Computed values

With r2SCAN+D3(BJ), we obtain for silicon disulfide in P2_1/c a hole effective mass mh* harmonically averaged over directions of 1.511 m_0, a VRH shear modulus G of 11.16 GPa, a Young's modulus (Voigt–Reuss–Hill average) of 27.96 GPa and a Poisson's ratio (Voigt–Reuss–Hill average) of 0.253.
With r2SCAN meta-GGA, we obtain for K2Pd3Se4 in Fmmm (remark: doubtful) a hole effective mass mh* harmonically averaged over directions of 0.919 m_0.
With r2SCAN meta-GGA, we obtain for Pb3SSe2 in P2_1/m (remark: doubtful) a hole effective mass mh* harmonically averaged over directions of 0.141 m_0.
Calculations on strontium metavanadate in C2/c with vdW-DF2 (remark: doubtful) yield a hole effective mass mh* harmonically averaged over directions of 4.542 m_0.
With DFT-LDA, we obtain for Al3As5B2 in Imm2 a hole effective mass mh* harmonically averaged over directions of 0.209 m_0.
Calculations on As3BiLi4Mg4 in P-43m with PBEsol+D3 yield a hole effective mass mh* harmonically averaged over directions of 0.226 m_0 and an energy of mixing ΔE_mix (reference states: LiMgAs and LiMgBi, both in space group F-43m) of 23.17 meV atom⁻¹.
Calculations on a sheet of Mg2NiBr6 in C2/m (1 layer) with HSE03 yield a hole effective mass mh* harmonically averaged over directions of 0.771 m_0 and a highest spin magnetic moment among all atomic sites of 1.643 μ_B.
Calculations on Rb2MgClBr3 in Immm with MS-B86bl (remark: doubtful) yield a hole effective mass mh* harmonically averaged over directions of 2.381 m_0.
With DFT (PBEsol), we obtain for Bi2CaF8 in I4/mmm (remark: doubtful) a hole effective mass mh* harmonically averaged over directions of 2.208 m_0.
With HSE06 hybrid DFT, we obtain for InAl4As4Sb in Cm a hole effective mass mh* harmonically averaged over directions of 0.261 m_0.
With r2SCAN meta-GGA, we obtain for LuScH2O2Se2 in Pm (remark: doubtful) a hole effective mass mh* harmonically averaged over directions of 0.713 m_0.
With WC, we obtain for CdHfTiO5 in Cmc21 (remark: doubtful) a hole effective mass mh* harmonically averaged over directions of 4.610 m_0.
Calculations on BaS4Se2Ta2 in Cm with DFT (PBEsol) yield a hole effective mass mh* harmonically averaged over directions of 0.439 m_0.
With DFT (PBEsol), we obtain for HgSSe2Zn2 in Cm a hole effective mass mh* harmonically averaged over directions of 0.142 m_0, a VRH shear modulus G of 24.26 GPa, a Young's modulus (Voigt–Reuss–Hill average) of 64.55 GPa, a Poisson's ratio (Voigt–Reuss–Hill average) of 0.331 and a vL (polycrystal) of 3.919 km/s.
With r2SCAN+SOC, we obtain for F6Fr2InNa in Fm-3m a hole effective mass mh* harmonically averaged over directions of 1.478 m_0.
With DFT (PBEsol), we obtain for As3B4P in P-43m a hole effective mass mh* harmonically averaged over directions of 0.251 m_0, a VRH shear modulus G of 135.4 GPa, a Young's modulus (Voigt–Reuss–Hill average) of 311.2 GPa, a maximum zone-centre phonon frequency ω_max of the modelled cell of 746.5 cm-1, an energy of mixing ΔE_mix (reference states: BP and BAs, both in space group F-43m) of 10.83 meV atom⁻¹ and a Poisson's ratio (Voigt–Reuss–Hill average) of 0.149.
Calculations on F12NiV2 in P-1 with LDA+U (remark: doubtful) yield a hole effective mass mh* harmonically averaged over directions of 7.227 m_0.
With r2SCAN meta-GGA, we obtain for AlCs2H5 in P4/mmm a hole effective mass mh* harmonically averaged over directions of 1.007 m_0, a VRH shear modulus G of 14.62 GPa, a Young's modulus (Voigt–Reuss–Hill average) of 35.04 GPa, a second-order elastic constant C11 of 42.05 GPa, a second-order elastic constant C12 of -0.16 GPa and a second-order elastic constant C13 of 11.20 GPa.
With r2SCAN meta-GGA, we obtain for Ba2S6SnTe in Pmn2_1 a hole effective mass mh* harmonically averaged over directions of 0.835 m_0 and a median energy of optical transitions of 4.393 eV.
With r2SCAN meta-GGA, we obtain for Mg2Zn3S4O in C2 a hole effective mass mh* harmonically averaged over directions of 0.611 m_0, a VRH shear modulus G of 30.84 GPa, a Young's modulus (Voigt–Reuss–Hill average) of 81.95 GPa, an energy of mixing ΔE_mix (reference states: Mg2Zn3O5 and Mg2Zn3S5, both in space group C2) of 22.53 meV atom⁻¹, a Poisson's ratio (Voigt–Reuss–Hill average) of 0.329 and a vL (polycrystal) of 5.886 km/s.
With HSE06 hybrid DFT, we obtain for ordered Cs0.5Rb0.5KPtTe2 in C2 a hole effective mass mh* harmonically averaged over directions of 0.611 m_0.
Calculations on AlLa4O12Y3 in P-1 with r2SCAN meta-GGA (remark: doubtful) yield a hole effective mass mh* harmonically averaged over directions of 2.452 m_0.
With DFT-LDA, we obtain for Cl2I2In2RbTl in P2/m (remark: doubtful) a hole effective mass mh* harmonically averaged over directions of 0.337 m_0.
With HSEsol, we obtain for AgAuCl4Cs2F2 in Fmmm a hole effective mass mh* harmonically averaged over directions of 0.802 m_0.